First-principles data

tetragonal KCu2Se2 in I4/mmm, tetragonal, r2SCAN structure by LAK → ballistic conductance per area (across the (001) plane) 0.125 ×10¹⁵ S/m², ballistic conductance per area (across the (100) plane) 0.375 ×10¹⁵ S/m², ballistic conductance per area (across the (110) plane) 0.375 ×10¹⁵ S/m², ballistic conductance per area (across the (101) plane) 0.365 ×10¹⁵ S/m², ballistic conductance per area (across the (111) plane) 0.369 ×10¹⁵ S/m²
monoclinic Bi7Cu4S12 in C2/m, monoclinic, r2SCAN structure, axes b < c < a by LAK + Boltzmann transport with a constant relaxation time (remark: the same calculation in r2SCAN missed its lab check on Hall coefficients for a constant mean free path; a component's sign depends on the scattering that is assumed; so anisotropic that a polycrystal's value can lie far from the mean) → ordinary weak-field Hall coefficient at 295 K (negative if electron-like) (averaged over directions) -74.8 ×10⁻¹⁰ m³/C
orthorhombic Ca3Tl5 in Cmcm, orthorhombic, r2SCAN structure, axes b < a < c by HSE → mean Fermi velocity 6.61 ×10⁵ m/s
hexagonal LiCaPb in P-6m2, hexagonal, r2SCAN structure by PBEsol + Boltzmann transport with a constant mean free path (remark: not checked against measurements) → transverse orbital magnetoresistance Δρ/ρ (averaged over three axes, with field times mean free path at 100 T nm) 1.4 %, transverse orbital magnetoresistance Δρ/ρ (averaged over three axes, with field times mean free path at 1000 T nm) 38 %, longitudinal orbital magnetoresistance Δρ/ρ (averaged over three axes, with field times mean free path at 100 T nm) 0.30 %, longitudinal orbital magnetoresistance Δρ/ρ (averaged over three axes, with field times mean free path at 1000 T nm) 3.5 %
SiO2 (amorphous, dried, strained exposed Si, 1.4 free OH/nm²), reaction Ge2H6 → GeH2(GeH3)* + H* (opening one of the surface's Si-O bonds), 1.45 nm² cell by r²SCAN+rVV10 (remark: not checked against measurements; one patch of a glass that a learned potential made; the slab has a lower form) → reaction energy (from the separated reactants to the adsorbed products) -1.06 eV
monoclinic HfO2 in P21/c, interstitial F next to interstitial H, charge +1, spin 1/2, about C1 symmetry, nucleus: Hf with 7 O at 2.07 to 2.20 Å, 2.17 Å from the atom with the most spin by r²SCAN on HSE06 geometries → net spin on the atom (in its Voronoi cell) -0.015 electrons
gaseous SiCl3I, 10 Pa in 100 Pa of N2 by unimolecular rate theory on ωB97M-V//PBE0-D3(BJ) (remark: this method missed its lab check on main-group rates) → log10 of an upper bound on the total one-step unimolecular decomposition rate in s⁻¹ (100 °C) -24.9, log10 of an upper bound on the total one-step unimolecular decomposition rate in s⁻¹ (200 °C) -16.6, log10 of an upper bound on the total one-step unimolecular decomposition rate in s⁻¹ (300 °C) -11.4, log10 of an upper bound on the total one-step unimolecular decomposition rate in s⁻¹ (400 °C) -7.8, temperature at which an upper bound on the total one-step unimolecular decomposition rate reaches 0.01 s⁻¹ 680 °C
formation of H2O and GeHF2(OGeH3) from H2O2 and GeHF2(GeH3) in aqueous solution, undissociated molecules at 1 mol/L in pure water, no explicit solvent by ωB97M-V/C-PCM//B3LYP-D4 (remark: checked against only a few measurements) → Gibbs energy of reaction at 25 °C -367.3 kJ/mol
Si(110):H with one Si–H bond per top-layer atom, reaction Si-H* + SiH4 → Si-SiH3* + H2, 1.25 nm² cell, gas at 10 Pa by transition-state theory on r²SCAN+rVV10 (remark: this method missed its lab check on sticking probabilities; a lower path may exist) → log10 of the net rate per site in s⁻¹, ignoring competing reactions (150 °C) -26.3, log10 of the net rate per site in s⁻¹, ignoring competing reactions (250 °C) -20.8, log10 of the net rate per site in s⁻¹, ignoring competing reactions (350 °C) -17.0, log10 of the net rate per site in s⁻¹, ignoring competing reactions (450 °C) -14.2
reaction NiCl* + H* → Ni* + HCl* on Al/Ni-terminated NiAl(110) by harmonic transition-state theory on optB88-vdW//rev-vdW-DF2 (remark: the same calculation in rev-vdW-DF2 missed its lab check on barriers; only an estimate, as no saddle converged) → log10 of the forward rate constant in s⁻¹ (200 °C, per site at unit coverages) -1.5, log10 of the forward rate constant in s⁻¹ (300 °C, per site at unit coverages) 1.4, log10 of the forward rate constant in s⁻¹ (400 °C, per site at unit coverages) 3.5, log10 of the backward rate constant in s⁻¹ (300 °C, per site at unit coverages) 13.1
gas-phase reaction SeH(NEtMe) → SeH + NEtMe by a collision-limit estimate on r²SCAN-D4//PBE0-D3(BJ) (remark: not checked against measurements) → log10 of an upper bound on the high-pressure rate constant in s⁻¹ (200 °C) -1.6, log10 of an upper bound on the high-pressure rate constant in s⁻¹ (300 °C) 1.8, log10 of an upper bound on the high-pressure rate constant in s⁻¹ (400 °C) 4.2
diamond-cubic germanium, C_Ge-V_Ge complex, net spin 2 μB at charge -2 and 1 μB at charge -3 by DD-r²SCAN (remark: the spin is unsure; less sure for a partly filled level; depends on the cell's size; such values missed their lab check) → relaxation energy (charge -2, from the geometry of charge -3) 0.05 eV, Huang Rhys factor (charge -2, from the geometry of charge -3) 4.0, effective phonon energy (charge -2, along the -2/-3 configuration coordinate) 13 meV, relaxation energy (charge -3, from the geometry of charge -2) 0.06 eV, Huang Rhys factor (charge -3, from the geometry of charge -2) 4.4, effective phonon energy (charge -3, along the -2/-3 configuration coordinate) 14 meV
C impurity at the coincidence-matched Cu(111)/bilayer-graphene heterointerface, one solute atom per 0.66 nm², matched at 12:13 surface cells, rotated by 16.1°, graphene strained by -1.5% and -1.5% by RPBE+D4 (remark: the same calculation in r2SCAN missed its lab check; an idealized interface, with no sites tried inside the graphene) → Rice-Wang change in the work of separation per solute atom (negative if embrittling) (solute on the graphene fracture surface) 4.04 eV
layered hexagonal (held flat) GaN with Sr on 12.5% of the cation sites and Ti on 12.5% of the cation sites, stress-free, one quasi-random Ga36Sr6Ti6N48 cell by HSE06 on r²SCAN+rVV10 geometries (remark: not checked against measurements) → energy relative to the wurtzite phase 359.5 meV per formula unit
initially bare MgO(100), after adsorbing 11.4 HF per nm², 1.41 nm² cell by r²SCAN+rVV10 (remark: a rebuilt layer, which a real surface needn't reach; from a provisional projection) → mean ICOHP of the intact back bonds to Mg before the modification (surface O bonded to 1 H of the added atoms) -1.45 eV, mean ICOHP of the intact back bonds to Mg after the modification (surface O bonded to 1 H of the added atoms) -1.13 eV
GaAs(100)-(2×2), ending in As dimers with one H each, etch step *AsH + HCl(g) → Cl (on 2 Ga) + *AsH-H (HCl splitting its H-Cl bond), 1.28 nm² cell by HSE06-D3(BJ)//r²SCAN+rVV10 (remark: not checked against measurements) → adsorption energy before reaction (negative if bound) -0.38 eV, reaction energy (from the separated reactants to the product) -0.57 eV
the aqueous cleavage of the Hf-O bond of Hf(OH)3-OSi(OH)3 (a cluster model of a silicate of Hf) by HF with H3O⁺, 3 further explicit waters, etchant at 1 mol/L, its parts already together, a path on which the metal first binds the new group by r²SCAN-D4/SMD//B3LYP-D4 (remark: this method missed its lab check; the change with temperature is unreliable; the metal has fewer neighbors than in many solids, so may react far more easily than its film; the metal may hold too few waters; ωB97M-V's barriers on metals are below measured ones; forms with a further bridge, which can be much lower, were left out) → log10 of the Eyring rate per bond in s⁻¹ (80 °C, 1 mol/L of preassociated etchant) 3.6
gaseous triplet CuH2Cp by ωB97X-D3(BJ) (remark: a species has a lower, rearranged form; a species is a high-lying triplet, not what would really form) → dipole moment 3.74 D
cubic dicopper oxide in Pn-3m, cubic, zinc hopping between interstitial positions, path: the lowest for long-range travel, charge 0 by DD-r²SCAN (remark: a rival form or path lies close; not checked against measurements) → lowest principal value of the saddle's elastic dipole less the ground state's orientation average (positive if it expands the crystal) -1.8 eV, middle principal value of the saddle's elastic dipole less the ground state's orientation average (positive if it expands the crystal) 1.7 eV, highest principal value of the saddle's elastic dipole less the ground state's orientation average (positive if it expands the crystal) 6.4 eV
AlN in the flat-layer P6_3/mmc-type hexagonal structure (planarity imposed), 33.3% of cation sites occupied by Sc, clamped to the wurtzite phase's (0001) plane at +2% biaxial strain, one quasi-random Al32Sc16N48 cell by r²SCAN+rVV10 → volume per cation site 21.07 Å³, c/a ratio 1.321, mean in-plane stress (positive if tensile) -13.9 GPa
amorphous In-Ga oxide (In:Ga = 1:5), Ga atom (neighbours O at 1.89, 1.89 and 1.89 Å; nearest metal Ga at 3.03 Å; 2.33 Å from the defect) with the most spin in its sphere at an O vacancy holding one H (charge 0; as H on metal; the missing O was bonded to 3 Ga; nearest metals Ga at 1.6 Å, Ga at 1.9 Å, Ga at 2.3 Å, Ga at 3.4 Å and Ga at 3.6 Å) by r²SCAN (remark: not checked against measurements; a learned potential made the glass; this method's Ga and In couplings were 30 to 70% too small in two measured radicals; the isotropic part lacks core polarization; this form is never the stable one in HSE06) → isotropic ⁶⁹Ga hyperfine coupling 3172 MHz, principal ⁶⁹Ga hyperfine value (smallest in size) 3092 MHz, principal ⁶⁹Ga hyperfine value (middle in size) 3094 MHz, principal ⁶⁹Ga hyperfine value (largest in size) 3329 MHz
CH2CH* → CH2C* + H* on Co(0001) by harmonic transition-state theory on RPBE//rev-vdW-DF2 → log10 of the forward rate constant in s⁻¹ (200 °C) 10.9, log10 of the forward rate constant in s⁻¹ (300 °C) 11.4, log10 of the forward rate constant in s⁻¹ (400 °C) 11.7, log10 of the backward rate constant in s⁻¹ (300 °C, per site at unit coverages) 8.4
gas-phase dissociative electron attachment e⁻ + HfMe(NMe2)2 → HfMe(NMe2)⁻ + NMe2 by B2GP-PLYP-D3(BJ)//ωB97X-D3(BJ) (remark: not checked against measurements) → thermochemical threshold energy at 0 K 3.80 eV
In2O3 in the amorphous phase, O atom (bonded to 4 In; 3.57 Å from the defect) at an O vacancy holding one H (charge +1; as H on metal; the missing O was bonded to 4 In; nearest metals In at 2.2 Å, In at 2.2 Å, In at 2.4 Å, In at 2.6 Å and In at 3.6 Å) by LAK on r²SCAN geometries (remark: such values missed their lab check; a learned potential made the glass; includes a lasting rearrangement of the glass) → quadrupole coupling C_Q of ¹⁷O -2.77 MHz